First-principles data

We ran PBEsol on HSE06 bands + SOC on GaAl$_2$SbP$_2$ (Cm) and found that its 300 K electron mobility averaged over x, y and z is 337.6 cm²/Vs and its isotropically averaged hole mobility (T = 300 K) is 128.7 cm²/Vs.
We ran PBEsol on HSE06 bands + SOC on GeS2 (I-42d) and found that its 300 K electron mobility averaged over x, y and z is 16.25 cm²/Vs, its electron mobility in the ab plane at 300 K is 13.54 cm²/Vs, its μ$_n$ (∥ c, T = 300 K) is 21.66 cm²/Vs, its μ$_e$ along the stress axis at 300 K is 13.54 cm²/Vs, its average electron mobility perpendicular to the stress at 300 K is 17.60 cm²/Vs and its isotropically averaged hole mobility (T = 300 K) is 31.35 cm²/Vs.
When ordered Sn$_{0.125}$Si$_{0.875}$ (I-42m) (ε$_{biax}$ = -2% in the (001) plane) is calculated with PBEsol on HSE06 bands + SOC (remark: doubtful), the 300 K electron mobility averaged over x, y and z is 1749 cm²/Vs, the electron mobility at 300 K averaged over directions in the strained plane is 1423 cm²/Vs, the electron mobility μ$_e$ normal to the strain plane at 300 K is 2401 cm²/Vs, the isotropically averaged hole mobility (T = 300 K) is 2494 cm²/Vs, the average μ$_h$ in the strain plane at 300 K is 2491 cm²/Vs and the mobility of holes along the normal to the strained plane at T = 300 K is 2500 cm²/Vs.
We ran PBEsol on HSE06 bands + SOC on Sc$_2$S$_2$Te (Immm) (ε$_{biax}$ = +4.5% in the (100) plane) and found that its 300 K electron mobility averaged over x, y and z is 34.91 cm²/Vs, its electron mobility at 300 K averaged over directions in the strained plane is 36.80 cm²/Vs, its electron mobility μ$_e$ normal to the strain plane at 300 K is 31.15 cm²/Vs, its isotropically averaged hole mobility (T = 300 K) is 99.88 cm²/Vs, its average μ$_h$ in the strain plane at 300 K is 47.54 cm²/Vs and its mobility of holes along the normal to the strained plane at T = 300 K is 204.6 cm²/Vs.
When Ga$_3$NP$_2$ (I-4m2) (under uniaxial strain of -2% in the [001] direction) is calculated with PBEsol on HSE06 bands + SOC, the 300 K electron mobility averaged over x, y and z is 1731 cm²/Vs, the μ$_e$ along the stress axis at 300 K is 2077 cm²/Vs, the average electron mobility perpendicular to the stress at 300 K is 1558 cm²/Vs, the isotropically averaged hole mobility (T = 300 K) is 199.6 cm²/Vs, the hole mobility along the stress direction at 300 K is 147.2 cm²/Vs and the mean transverse hole mobility μ$_h$ (⊥ loading axis, T = 300 K) is 225.7 cm²/Vs.
When ordered Mg$_{0.5}$Zn$_{0.5}$O (P4/nmm) is calculated with PBEsol on HSE06 bands + SOC, the 300 K electron mobility averaged over x, y and z is 258.8 cm²/Vs, the electron mobility in the ab plane at 300 K is 263.8 cm²/Vs and the μ$_n$ (∥ c, T = 300 K) is 249.0 cm²/Vs.
We ran PBEsol on HSE06 bands + SOC on Al$_2$CO (aluminium monoxycarbide) (P-4m2) (ε$_{biax}$ = +3% in the (001) plane) and found that its 300 K electron mobility averaged over x, y and z is 499.1 cm²/Vs, its electron mobility at 300 K averaged over directions in the strained plane is 287.9 cm²/Vs, its electron mobility μ$_e$ normal to the strain plane at 300 K is 921.4 cm²/Vs, its isotropically averaged hole mobility (T = 300 K) is 67.18 cm²/Vs, its average μ$_h$ in the strain plane at 300 K is 92.59 cm²/Vs and its mobility of holes along the normal to the strained plane at T = 300 K is 16.34 cm²/Vs.
In experiments on GaS (P63/mmc), the electron mobility is 25 cm²/(V s) (single crystal, 298 K, Hall mobility, n-type, under illumination, photo-Hall effect), the electron mobility is 12 cm²/(V s) (Hall mobility) and the hole mobility is 5 cm²/(V s) (single crystal, 298 K, Hall mobility, p-type, under illumination, photo-Hall effect). We ran PBEsol on HSE06 bands + SOC on GaS (gallium monosulfide) (R3m) and found that its 300 K electron mobility averaged over x, y and z is 92.53 cm²/Vs, its electron mobility in the ab plane at 300 K is 96.94 cm²/Vs, its μ$_n$ (∥ c, T = 300 K) is 83.71 cm²/Vs, its electron mobility at 300 K averaged over directions in the strained plane is 96.94 cm²/Vs, its electron mobility μ$_e$ normal to the strain plane at 300 K is 83.71 cm²/Vs and its isotropically averaged hole mobility (T = 300 K) is 66.93 cm²/Vs.
We ran PBEsol on HSE06 bands + SOC on ordered Mg$_{0.75}$Hg$_{0.25}$S (P-43m) (under uniaxial strain of -0.75% in the [001] direction) and found that its 300 K electron mobility averaged over x, y and z is 195.4 cm²/Vs, its μ$_e$ along the stress axis at 300 K is 195.0 cm²/Vs and its average electron mobility perpendicular to the stress at 300 K is 195.6 cm²/Vs.
When ordered Sc$_{0.5}$In$_{0.25}$Al$_{0.25}$N (P2/m) is calculated with PBEsol on HSE06 bands + SOC, the 300 K electron mobility averaged over x, y and z is 154.6 cm²/Vs, the μ$_e$ along the stress axis at 300 K is 105.4 cm²/Vs and the average electron mobility perpendicular to the stress at 300 K is 179.2 cm²/Vs.
When KBe$_4$As$_3$ (P4/mmm) is calculated with PBEsol on HSE06 bands + SOC, the 300 K electron mobility averaged over x, y and z is 106.2 cm²/Vs, the electron mobility in the ab plane at 300 K is 134.6 cm²/Vs, the μ$_n$ (∥ c, T = 300 K) is 49.24 cm²/Vs, the isotropically averaged hole mobility (T = 300 K) is 75.28 cm²/Vs, the basal-plane hole mobility at 300 K is 111.7 cm²/Vs and the hole mobility μ$_h$ along [001] at 300 K is 2.365 cm²/Vs.
When GaAl$_2$As$_2$Bi (I-4m2) is calculated with PBEsol on HSE06 bands + SOC, the 300 K electron mobility averaged over x, y and z is 12870 cm²/Vs, the electron mobility in the ab plane at 300 K is 13680 cm²/Vs, the μ$_n$ (∥ c, T = 300 K) is 11250 cm²/Vs, the isotropically averaged hole mobility (T = 300 K) is 2227 cm²/Vs, the basal-plane hole mobility at 300 K is 2981 cm²/Vs and the hole mobility μ$_h$ along [001] at 300 K is 718.6 cm²/Vs.